With B3LYP-D4/C-PCM with 12 explicit outer waters, we obtain for [In(C6H5N3)2(H2O)4]³⁺(aq) (octahedral, singlet, ligand bound by 2 ring N, protonated at ring N ×2; ligand, in any protonation state: benzotriazole) a mean bond length from In to the ligand's ring N of 2.250 Å, a mean bond length from In to water of 2.200 Å, a number of hydrogen bonds donated to the outer waters of 10 and a number of hydrogen bonds accepted from the outer waters of 1.